{"compound": "Cr3 N1 Pd1", "space_group": "Pm3̄m", "method": "OFR2", "atomic volume [Å³ per atom]": 11.6}
{"compound": "YSc4N4", "space_group": "I4/m", "method": "PBEsol", "E_f [eV/atom]": -1.80}
{"compound": "Be2 H1 P1", "space_group": "P2₁/c", "method": "an NMR calculation (GIPAW in r2SCAN-L, calibrated on measured shifts)", "³¹P chemical shift [ppm]": -379}
{"compound": "half-Heusler TiNiSn", "space_group": "F-43m", "method": "r2SCAN", "lattice thermal conductivity along the most conductive direction at 300 K (BTE, r2SCAN) [W/m·K]": 17.69, "direction-averaged phonon thermal conductivity of the isotopically pure crystal at 300 K from the Boltzmann transport equation with r2SCAN [W/m·K]": 18.70, "relative weight of four-phonon processes in the scattering of heat-conducting phonons at 300 K (r2SCAN Boltzmann transport) [%]": 3.0, "r2SCAN BTE mean free path Λ50 at 50% thermal conductivity accumulation at 300 K [nm]": 103.0, "r2SCAN-BTE κl ∥ a at 300 K [W/m·K]": 17.69, "phonon thermal conductivity along b at 300 K from r²SCAN Boltzmann transport calculations [W/m·K]": 17.69, "expt.": "thermal conductivity 8 W/(m K) (half-Heusler, polycrystal, 298 K, approximate, total, arc melted and annealed, steady state)"}
{"compound": "Al1 Cu2 Ga1 Se4", "space_group": "I4̄2m", "system": "temperature: 300", "method": "Boltzmann equation in r2SCAN", "mean phonon thermal conductivity at 300 K calculated with the r2SCAN functional [W/m·K]": 7.2, "smallest eigenvalue of the κL tensor at 300 K (r2SCAN-BTE) [W/m·K]": 6.23, "ratio of largest to smallest principal lattice thermal conductivity at 300 K from the phonon Boltzmann equation at the r²SCAN level": 1.23, "mean phonon Γ/ω at 300 K (r2SCAN BTE) [%]": 1.71, "fractional contribution of intermode tunnelling to κph at T = 300 K from the phonon Boltzmann equation in r2SCAN [%]": 1.63}
{"compound": "Ba1 Pd1", "space_group": "P6₃/mmc", "method": "r2SCAN", "net magnetization [Bohr magnetons per atom]": 0.00}
{"compound": "Ga2 In6 S7 Se1", "space_group": "Pm", "method": "r2SCAN+rVV10", "calculated density [g/cc]": 5.02, "energy above the convex hull of competing phases [meV/atom]": 30, "atomisation energy per atom [eV/atom]": 3.57}
{"compound": "CaIn3F8", "space_group": "Pm-3m", "system": "(221) surface", "method": "r2SCAN+rVV10", "remark": "perhaps lowered by a distortion", "γ_surf [J/m²]": 0.05}
{"compound": "Cs2 Cu2 Si1 Te4", "space_group": "C2/c", "system": "temperature: 300", "method": "Boltzmann equation in PET-MAD, on a structure that the potential relaxed and DFT didn't", "average phonon linewidth-to-frequency ratio at 300 K from the Boltzmann transport equation with a machine-learned interatomic potential [%]": 15.55}
{"compound": "Cl6 Ti1 Zr2", "space_group": "P6₃/m", "system": "temperature: 300, grain: 20", "method": "r2SCAN+U+rVV10", "remark": "without scattering by spins", "phonon thermal conductivity κph in the direction where it is highest, from the Boltzmann equation with r2SCAN+U at 300 K [W/m·K]": 16.35, "average κL at 300 K without isotope scattering (r2SCAN+U, phonon BTE) [W/m·K]": 11.72, "lattice thermal conductivity along the a axis at 300 K from the Boltzmann transport equation with r2SCAN+U [W/m·K]": 16.35, "κ_lat,b (300 K, BTE, r²SCAN+U) [W/m·K]": 16.35, "c-axis lattice thermal conductivity at 300 K from the Boltzmann transport equation with r2SCAN+U [W/m·K]": 1.32}
{"compound": "Li3BaYMg2Sb4", "space_group": "P21/m", "method": "r2SCAN", "E_f [eV/atom]": -0.95}
{"compound": "Ba1 Ga4 Nb4 O24 Sr7", "space_group": "P4̄3m", "method": "PBE0", "theoretical Eg [eV]": 5.71}